free-standing (001) slab of polar orthorhombic (Pca21) Hf0.5Zr0.5O2 with 2 cation layers, polar along c, Hf and Zr ordered in alternate layers, after adsorption of 2 H2O on each face of the 26 Å² cell; LDA on r²SCAN+rVV10 geometries (remark: not checked against measurements; it may have no barrier to the lower form; sensitive to the arrangement of H; only metastable); vacuum level offset ΔE_vac (positive polar face minus negative polar face) -0.26 eV
free-standing (011) slab of polar orthorhombic (Pca21) HfO2 with 8 cation layers, polar c axis, coverage of 1 NH3 per 37 Å² on each face; PBEsol on r²SCAN+rVV10 geometries (remark: not checked against measurements; it may have no barrier to the lower form; sensitive to the arrangement of H; only metastable); vacuum level offset ΔE_vac (positive polar face minus negative polar face) -2.21 eV